With r2SCAN+rVV10, we obtain for polar o-ZrO₂ co-doped on the cation sublattice with Mg (6.25%) and W (6.25%) (fully relaxed, single Zr₂₈Mg₂W₂O₆₄ SQS) a mean Born effective charge of Mg of 2.38 e, a mean Born effective charge of Zr of 5.38 e, a mean Born effective charge of W of 6.69 e and a mean Born effective charge of O of -2.64 e.